Computed values

DFT-r2SCAN run on (100)-oriented intermetallic PtNi₄Cu₄ surface (No. 139), slab thickness = 15.2 Å finished: net magnetization = 0.29 Bohr magnetons per atom
DFT-PBEsol run on SrWO4 (C2/c), Ag substituting for W, 1 in 4 (remark: doubtful: two programs disagree under PBEsol) finished: substitution energy = 14.02 eV